Compound; Symmetry; System; Theory; Remark; Result
Sn₇Si; P4̄3m, no. 215; -; DFT-HSE06; -; computed band gap Eg 0.00 eV
Ga₃BN₃P; P3m1, no. 156; -; PBEsol+D3; -; V/N 11.5 Å³ per atom
CsAuMgTe₂; Cmme, no. 67; -; LMBJ; -; computed Eg^dir 3.040 eV
Ge₂Zn₃O₅; Cm, no. 8; -; BEEF-vdW; -; effective mass of electrons 0.75 m₀
ScNi₄Au; F4̄3m, no. 216; -; rev-vdW-DF2; -; density of states within about 0.2 eV of the Fermi energy 1.059 states/eV per atom
Sb₄SSe₃Te₂; R3m, no. 160; -; HSE06+D3(BJ); -; V/N 26.5 Å³ per atom
CsMg₄Bi₃; P4/mmm, no. 123; -; PBEsol+D3(BJ); without LO-TO splitting; ω_max(Γ) 267 cm^-1
YHOSe; P2₁/m, no. 11; -4.5% biaxial strain in the (001) plane; DD-r2SCANH; -; computed band gap Eg 3.39 eV
GdScO3; Pnma; +3% uniaxial strain along [100], other dimensions held; DFT-PBEsol; doubtful; E_strain 10.67 meV/atom
TaNb2V2; Cm; -; WC; doubtful: it includes the strain energy of another functional's geometry; excess enthalpy over a mechanical mixture of I4/m TaNb₄ and I4/m TaV₄ 44.40 meV/atom
InGa₂PSb₂; Cm, no. 8; -; DFT-PBEsol; -; bulk modulus K 55 GPa
fluorite-type PtAl₂; Fm3̄m, no. 225; +2.4% uniaxial strain along [111]; DFT-PBEsol; -; lowest q = 0 optical phonon frequency ν_opt (minus sign if imaginary) 228.0 cm^-1
Y₃Rh₂In; P4/mmm, no. 123; -; MN15-L; -; density of states within about 0.2 eV of the Fermi energy 0.516 states/eV per atom
K₄STe; R3̄m, no. 166; -; PET-OMat-S (machine-learned potential); -; V/N 40.4 Å³ per atom
Sc₂IrCu; Fm3̄m, no. 225; +1.6% biaxial strain in the (110) plane; DFT-HSE06; -; V/N 17.1 Å³ per atom
PbCdZn₆Se₈; P4̄2m, no. 111; -; DFT-HSE06; -; V/N 25.7 Å³ per atom
NaMgTeI; P3m1; -; DFT-r2SCAN; -; E_f -1.28 eV per atom
Co₄Al₃Ge; P4/mmm, no. 123; -; PBEsol+SOC; -; "density of states within about 0.2 eV of the Fermi energy 0.523 states/eV per atom; largest atomic spin magnetic moment 0.532 μ_B; maximum absolute site-resolved orbital moment m_orb 0.019 μ_B"
In₄AlGaAs₄Sb₂; P1, no. 1; -; DFT-PBEsol; doubtful: it relaxed to a cell whose proportions differ from the given one's by over 8%; "speed of sound (longitudinal, polycrystalline) 4.099 km s⁻¹; polycrystalline shear wave velocity 2.248 km s⁻¹; Debye temperature from elastic wave velocities 245.2 K"
TiAg₂In₄; P4/mmm, no. 123; -; PET-MAD-S 1.6 (machine-learned potential); without LO-TO splitting; ω_max(Γ) 187 cm^-1
Ir₂CdAl; P4/mmm, no. 123; -; BLYP; without LO-TO splitting; ω_max(Γ) 300 cm^-1
Cs₂SrCdCl₆; Fm3̄m, no. 225; +0.8% biaxial strain in the (110) plane; WC; -; computed band gap Eg 3.97 eV
AuSn2Sb; R-3m; -; AM05; -; E_f -0.09 eV per atom
Hf₂ZrN; Immm, no. 71; -; DFT-PBEsol; -; "density of states within about 0.2 eV of the Fermi energy 0.683 states/eV per atom; average Fermi velocity 3.039 10⁵ m/s; polarization-averaged intraband plasma energy 3.745 eV; directionally averaged resistivity–mean free path product 13.59 10⁻¹⁶ Ω m²"
CaPb₂Te₃; Immm, no. 71; -; PET-OMat-S (machine-learned potential); without LO-TO splitting; ω_max(Γ) 155 cm^-1
Td-WSe2; Pmn21; -; rVV10; -; lowest q = 0 optical phonon frequency ν_opt (minus sign if imaginary) 13.05 cm^-1
NbGe; P6₃/mmc, no. 194; on the lattice of HfGe; rSCAN; -; "density of states within about 0.2 eV of the Fermi energy 0.996 states/eV per atom; average Fermi velocity 4.186 10⁵ m/s"
NbMo₅Ir₂; P4̄m2, no. 115; -; MACE-MPA-0 (machine-learned potential); -; "second-order elastic constant C44 63.70 GPa; Hill-averaged Poisson ratio 0.340; speed of sound (longitudinal, polycrystalline) 5.137 km s⁻¹; polycrystalline shear wave velocity 2.532 km s⁻¹; Debye temperature from elastic wave velocities 338.7 K"
Sc₃C₂; P3̄m1, no. 164; -; rev-vdW-DF2; -; density of states within about 0.2 eV of the Fermi energy 0.502 states/eV per atom
TaIr₂B₄; Immm, no. 71; -; PET-OMat-S (machine-learned potential); -; lowest q = 0 optical phonon frequency ν_opt (minus sign if imaginary) 64.54 cm^-1
Zr2AlC; P63/mmc; on the lattice of Ta2AlC; DFT-r2SCAN; -; density of states within about 0.2 eV of the Fermi energy 0.541 states/eV per atom
NaCrTiS₄; Cm, no. 8; -; DFT-r2SCAN; -; magnetic moment 0.43 μB/atom